{"formula": "Pt2Ru3W3", "sg": "Pmmm, orthorhombic", "case": "V_{Pt}[0], 32-atom simulation cell, with respect to the elemental phases", "xc": "PET-OMat-S (machine-learned potential)", "formation energy [eV]": 3.83}
{"formula": "Fe3Ni4", "sg": "Immm", "case": "(110) surface, 10.1 Å film", "xc": "PET-OMat-S (machine-learned potential)", "surface energy [J/m2]": 2.11}
{"formula": "Sn6Co4Y", "sg": "I-42m, tetragonal", "case": "(001) surface plane, 13.9 Å thick film", "xc": "r²SCAN", "density of states within about 0.2 eV of the Fermi level [states/eV per atom]": 0.601}
{"formula": "InSc2Y3N6", "sg": "Cm, monoclinic", "case": "P_{N} (next to 2 In, 3 Sc and 1 Y), 1 of 12 replaced", "xc": "r²SCAN+D3(BJ)", "substitution energy [eV]": 2.15}
{"formula": "AlNi5Pt6", "sg": "C2/m, monoclinic", "case": "Ir_{Pt} (next to 1 Al, 7 Ni and 4 Pt), 8.33% Ir-doped", "xc": "HSE", "density of states within about 0.4 eV of the Fermi level [states/eV per atom]": 0.255, "spin polarisation near the Fermi level [%]": -22.37, "net spin moment of the cell [μB]": 15.85, "largest spin moment on one atom [μB]": 1.440}
{"formula": "Nb2MoRu", "sg": "P4/mmm", "case": "neutral Ru vacancy, 32-atom cell", "xc": "r²SCAN+SOC", "density of states within about 0.4 eV of the Fermi level [states/eV per atom]": 0.500}
{"formula": "NbTa2P", "sg": "Cmcm, orthorhombic", "case": "(010) surface plane, 9.6 Å thick film", "xc": "GGA-PBEsol", "work function [eV]": 4.44}
{"formula": "MnCa2Br6", "case": "Te_{Br} (next to 2 Ca and 1 Mn) in a sheet, 1 of 18 replaced", "xc": "GGA-PBEsol", "remark": "doubtful", "ionization potential [eV]": 5.93}